DFT results

Crystal & System & Method & Remark & Result \\
\hline
Cu2O(100) with 5.6 bridging OH per nm² (a model of copper's native oxide), carrying the product of Mo(cht)(CO)3 → Mo(cht)(CO)2* + CO & reaction Mo(cht)(CO)2* + H2 → Mo(cht)(CO)2(H2) (which leaves the surface), cell footprint 1.43 nm², gas pressure set to 10 Pa & transition-state theory on r2SCAN+rVV10 & not checked against measurements; the reference surface relaxed to a lower form & Arrhenius activation energy of the reaction from the adsorbed state (250 °C) 0.88 eV; log10 of the prefactor of the reaction from the adsorbed state in s⁻¹ (250 °C) 11.6; log10 of the rate constant of the reaction from the adsorbed state in s⁻¹ (250 °C) 3.1; log10 of the reverse rate constant in s⁻¹ (250 °C) 9.1; Arrhenius activation energy of desorption of the gaseous product (250 °C) 0.69 eV; log10 of the prefactor of desorption of the gaseous product in s⁻¹ (250 °C) 17.6 \\
hydroxylated SiO₂(101) in the α-cristobalite phase with 4.9 single (Q³) silanol sites per nm² & reaction O-H* + Hf(MeCp)2Me(OMe) → O-Hf(MeCp)2Me* + MeOH (Hf(MeCp)2Me(OMe) = methoxo(methyl)bis(methylcyclopentadienyl)hafnium), simulation cell cross-section 1.63 nm² & HSE06-D3(BJ)//r2SCAN+rVV10 & r2SCAN+rVV10 missed its lab check on barriers & activation barrier (from the adsorbed state) 0.39 eV; transition-state energy (relative to the separated reactants) -0.83 eV \\
clean Ru(0001) & H2 adsorbed on a full inhibitor layer of methanethiol (bound by MeSH → CH3S* + ½ H2; 6.3 per nm²), simulation cell cross-section 1.57 nm² & optB88-vdW//r2SCAN+rVV10 & r2SCAN+rVV10 missed its lab check on layers' densities and losses & molecular adsorption energy (negative if bound) 0.00 eV \\
β-Si₃N₄(0001) with a mixed termination of Si-H at 6.0 nm⁻² and NH at 6.0 nm⁻² & (cyclopentadienyl)tris(dimethylamido)hafnium adsorbed, simulation cell cross-section 1.50 nm² & HSE06-D3(BJ)//r2SCAN+rVV10 & not checked against measurements & molecular adsorption energy (negative if bound) -0.92 eV \\
bare copper(111) versus amorphous Al₂O₃, OH coverage 7.2 nm⁻² & initial uptake of dimethylbis(methylcyclopentadienyl)hafnium with no inhibitor, gas-phase precursor at a pressure of 10 Pa & transition-state theory on rev-vdW-DF2//r2SCAN+rVV10 (no better than guessing on published processes) & this method missed its lab check on sticking probabilities; first steps on ideal surfaces, not a film's selectivity; one patch of a glass that a learned potential made; the limits are for a further step that takes 1 s or no time; the slab has a lower form; this approach missed its lab check on selectivity; uptake on Cu(111) may be too high & lower limit of log10 of the uptake rate on Cu(111) over that on Al2O3 (150 °C) -9.4; lower limit of log10 of the uptake rate on Cu(111) over that on Al2O3 (250 °C) -7.3; lower limit of log10 of the uptake rate on Cu(111) over that on Al2O3 (350 °C) -5.7; upper limit of log10 of the uptake rate on Cu(111) over that on Al2O3 (150 °C) -6.2; upper limit of log10 of the uptake rate on Cu(111) over that on Al2O3 (250 °C) -5.2; upper limit of log10 of the uptake rate on Cu(111) over that on Al2O3 (350 °C) -4.2 \\
amorphous HfO2 with 6.7 OH per nm² & reaction O-[C8H11O2Si]* + HfCp(NMe2)3 → O-Hf(C5H5)(NMe2)2* + [C8H11O2Si]NMe2* (HfCp(NMe2)3 = (cyclopentadienyl)tris(dimethylamido)hafnium) at a full inhibitor layer of trimethoxy(phenyl)silane (bound by SiPh(OMe)3 + H* → SiC8H11O2* + CH4O; 2.5 per nm²), less one molecule per cell,, 1.19 nm² cell & HSE06-D3(BJ)//r2SCAN+rVV10 & not checked against measurements; an unconfirmed saddle; one patch of a glass that a learned potential made; other bonds change too; the reference layer relaxed to a lower form & transition-state energy (relative to the separated reactants) 1.22 eV; activation barrier (from the adsorbed state) 2.37 eV \\
bare Cu(110) & reaction Ru(tmm)(CO)3 → Ru(tmm)(CO)2* + CO* (Ru(tmm)(CO)3 = tricarbonyl(trimethylenemethane)ruthenium) at a full inhibitor layer of aniline (bound by aniline → C6H6N* + ½ H2; 3.7 per nm²), less one molecule per cell,, 1.08 nm² cell, gas at 10 Pa & transition-state theory on r2SCAN+rVV10 & not checked against measurements; the inhibitors move aside, over an unknown barrier; the product can fall back, so it assumes a further step that takes 1 s; the top may be a constrained point on the way into the layer; with estimated vibrations & log10 of the net rate per site in s⁻¹, ignoring competing reactions (150 °C) -6.8; log10 of the net rate per site in s⁻¹, ignoring competing reactions (250 °C) -8.1; log10 of the net rate per site in s⁻¹, ignoring competing reactions (350 °C) -9.0 \\
OH- and H-passivated Si(100)-(2×1) with one of each on every dimer and the OH groups lined up on a single side of the row & reaction Si-H* + Hf(NEtMe)4 → Si-Hf(NEtMe)3* + HNEtMe (Hf(NEtMe)4 = tetrakis(ethylmethylamido)hafnium), cell footprint 1.18 nm², gas pressure set to 10 Pa & transition-state theory on r2SCAN+rVV10 & this method missed its lab check on sticking probabilities; crowded by its periodic images; with estimated vibrations & log10 of the net rate per site in s⁻¹, ignoring competing reactions (150 °C) -2.9; log10 of the net rate per site in s⁻¹, ignoring competing reactions (250 °C) -3.3; log10 of the net rate per site in s⁻¹, ignoring competing reactions (350 °C) -3.6; log10 of the net rate per site in s⁻¹, ignoring competing reactions (450 °C) -3.8 \\
clean (100)-oriented TiN surface & reaction Hf(OtBu)4 → Hf(OtBu)3* + OtBu* (Hf(OtBu)4 = tetrakis(tert-butoxo)hafnium), cell footprint 1.78 nm², gas pressure set to 10 Pa & transition-state theory on r2SCAN+rVV10 & this method missed its lab check on sticking probabilities; crowded by its periodic images & Arrhenius activation energy of the reaction from the adsorbed state (250 °C) 1.92 eV; log10 of the prefactor of the reaction from the adsorbed state in s⁻¹ (250 °C) 14.5; log10 of the rate constant of the reaction from the adsorbed state in s⁻¹ (250 °C) -4.0; log10 of the reverse rate constant in s⁻¹ (250 °C) 4.2; log10 of the forward rate per site in s⁻¹, ignoring the reverse reaction (250 °C) -4.0 \\
amorphous Al₂O₃ with adsorbed O-Co(CO)₂* (OH density 7.2 per nm²) from the reaction of CpCo(CO)2 with O-H* that releases cyclopentadiene & reaction Co(CO)2* + H2 → CoH(CO)2* + H* (with that H on an atom that held the fragment), cell footprint 1.11 nm², gas pressure set to 10 Pa & transition-state theory on optB88-vdW//r2SCAN+rVV10 & not checked against measurements; one patch of a glass that a learned potential made; the slab has a lower form; with estimated vibrations & log10 of the rate constant of the reaction from the adsorbed state in s⁻¹ (250 °C) 2.4 \\
β-Mo₂N-type W₂N(001), tetragonal, bare & reaction Ru(EtCp)2 → C14H17Ru* + H* (by C-H scission, on the surface's metal atoms; Ru(EtCp)2 = bis(ethylcyclopentadienyl)ruthenium) at a full inhibitor layer of (dimethylamino)trimethylsilane (bound by SiMe3(NMe2) → SiC5H14N* + ½ H2; 2.0 per nm²), less one molecule per cell,, simulation cell cross-section 1.46 nm² & rev-vdW-DF2//r2SCAN+rVV10 & not checked against measurements; an unconfirmed saddle; its electronic state is in doubt; the slab has a lower form & transition-state energy (relative to the separated reactants) -0.23 eV; activation barrier (from the adsorbed state) 0.54 eV; shift of the transition-state energy by the inhibitor (inhibited less uninhibited surface, each at its best site) 3.18 eV \\
clean W(110) & reaction [C6H12BO2]* + MoCl5 → Cl* + [C6H12BO2]MoCl4* at a full inhibitor layer of pinacolborane (bound by HBpin → BC6H12O2* + ½ H2; 2.7 per nm²), cell footprint 1.48 nm², gas pressure set to 10 Pa & transition-state theory on rev-vdW-DF2//r2SCAN+rVV10 & not checked against measurements; each molecule is taken to wait as the bound ion; from a constrained structure, not a true saddle; other bonds change too; the adsorbed precursor is ionized, so this holds only at about one per cell; the top may be a constrained point on the way into the layer; the top may be too high; with estimated vibrations & log10 of the net rate per site in s⁻¹, ignoring competing reactions (250 °C) -9.0; log10 of the net rate per site in s⁻¹, ignoring competing reactions (400 °C) -4.9; log10 of the net rate per site in s⁻¹, ignoring competing reactions (550 °C) -4.1 \\
clean C54-TiSi₂(001) surface & reaction C2H5O* + H2 → EtOH + H* at a full inhibitor layer of ethanol (bound by EtOH → C2H5O* + H*; 5.1 per nm²), cell footprint 1.57 nm², gas pressure set to 10 Pa & transition-state theory on rev-vdW-DF2//r2SCAN+rVV10 & r2SCAN+rVV10 missed its lab check on layers' densities and losses; other bonds change too; the reference surface relaxed to a lower form; the slab has a lower form; the surface rearranged as it relaxed & log10 of the reverse rate constant in s⁻¹ (250 °C) 10.6; Arrhenius activation energy of desorption of the gaseous product (250 °C) 0.89 eV; log10 of the rate constant of desorption of the gaseous product in s⁻¹ (250 °C) 8.5 \\
amorphous WO3 with 4.1 OH per nm² (a model of tungsten's native oxide), carrying the product of O-H* + Mo(cht)(CO)3 → O-Mo(CO)3(cht·H)* & reaction Mo(CO)3(cht·H)* + H2 → MoH(CO)3(cht·H)* + H* (with that H on an atom that held the fragment), simulation cell cross-section 1.46 nm² & r2SCAN+rVV10 & a product has no bond to the surface, and might desorb; one patch of a glass that a learned potential made; other bonds change too; the precursor's own reaction is doubtful & length of the new H-O bond in the product 0.98 Å; length of the new Mo-H bond in the product 1.75 Å \\
clean Mo(110) & reaction [C12H28NSi]* + Mo(CO)6 → [C12H28NSi]Mo(CO)5* + CO at a full inhibitor layer of (dimethylamino)dimethyl(octyl)silane (bound by SiMe2(nOct)(NMe2) → SiC12H28N* + ½ H2; 2.6 per nm²), cell footprint 1.54 nm², gas pressure set to 10 Pa & transition-state theory on r2SCAN+rVV10 & not checked against measurements; from a constrained structure, not a true saddle; with estimated vibrations & Arrhenius activation energy of the reaction from the adsorbed state (250 °C) 1.57 eV; log10 of the rate constant of the reaction from the adsorbed state in s⁻¹ (250 °C) -6.1; log10 of the reverse rate constant in s⁻¹ (250 °C) 4.4; log10 of the reaction probability per collision (250 °C) -18.4 \\
bare c-TaN(100) (distorted) & reaction Ru(EtCp)(dmpd) → C14H19Ru* + H* (by C-H scission, on the surface's metal atoms; Ru(EtCp)(dmpd) = (2,4-dimethylpentadienyl)(ethylcyclopentadienyl)ruthenium), simulation cell cross-section 1.54 nm² & r2SCAN+rVV10 & a structure isn't fully relaxed; its electronic state is in doubt; other bonds change too; the ideal slab's distortion is peculiar to this cell & C-H distance at the transition state (a bond that the reaction breaks) 1.42 Å; lower bound on the transition state's imaginary frequency 574 cm-1; zero-point correction to the transition-state energy (relative to the separated reactants) -0.23 eV \\
clean (110)-oriented NiAl surface & reaction Ru(tmm)(CO)3 → Ru(CO)3* + tmm* (Ru(tmm)(CO)3 = tricarbonyl(trimethylenemethane)ruthenium), simulation cell cross-section 0.92 nm² & RPBE//r2SCAN+rVV10 & r2SCAN+rVV10 missed its lab check on barriers; a higher saddle may lie on the way; the adsorbed molecule has a nearly broken bond; the saddle covers only part of the step; the saddle may be that of another motion & activation barrier (from the adsorbed state) 0.16 eV \\
bare Pt(111) & reaction MoO2Cl2 → MoO2Cl* + Cl* at a full inhibitor layer of pyridine (bound by pyridine → C5H4N* + ½ H2; 4.2 per nm²), less one molecule per cell,, 1.67 nm² cell & r2SCAN+rVV10 & - & Bader charge of the reacting Mo atom at the transition state 2.23 e; Bader charge of the reacting Cl atom at the transition state -0.57 e \\
La₂O₃(0001) (hexagonal, hydroxylated, 10.0 OH/nm²) & reaction Hf(NMe2)4 → Hf(NMe2)3* + NMe2* (Hf(NMe2)4 = tetrakis(dimethylamido)hafnium), cell footprint 1.20 nm², gas pressure set to 10 Pa & transition-state theory on rev-vdW-DF2//r2SCAN+rVV10 & this method missed its lab check on sticking probabilities; a lower path may exist; includes a rearrangement of the surface; the slab has a lower form; the surface has many forms, and lower ones may exist; with estimated vibrations & log10 of the rate constant of the reaction from the adsorbed state in s⁻¹ (250 °C) 2.7 \\
amorphous Ta2O5 with 4.7 OH per nm², carrying the product of O-H* + RuCp2 → O-Ru(C5H5)* + CpH & reaction Ru(C5H5)* + H2 → RuH(C5H5)* + H* (with that H on an atom that held the fragment), 1.27 nm² cell, gas at 10 Pa & transition-state theory on optB88-vdW//r2SCAN+rVV10 & not checked against measurements; a bond of the adsorbed molecule is much longer than in the gas; one patch of a glass that a learned potential made; the adsorbed and transition states count from slightly different forms of the surface; the product can fall back, so it assumes a further step that takes 1 s; the slab has a lower form & log10 of the net rate per site in s⁻¹, ignoring competing reactions (150 °C) -12.9; log10 of the net rate per site in s⁻¹, ignoring competing reactions (250 °C) -12.5; log10 of the net rate per site in s⁻¹, ignoring competing reactions (350 °C) -12.1; log10 of the net rate per site in s⁻¹, ignoring competing reactions (450 °C) -11.9 \\